Simulation summary

Task: estimate the r²SCAN+rVV10 result for one Re atom on a free-standing trigonal-prismatic (1H) MoS2 monolayer with two adjacent S top-bottom pairs missing (remark: this method missed its lab check).
Answer: formation energy at the most stable site, referenced to bulk Re 2.05 eV, saddle-point energy for Re permeation through the sheet, relative to bulk Re 4.00 eV, ΔE at the most stable site, relative to an adatom on the defect-free sheet -4.22 eV and energy at the top of the pass-through path measured from the adatom state on the pristine monolayer -2.27 eV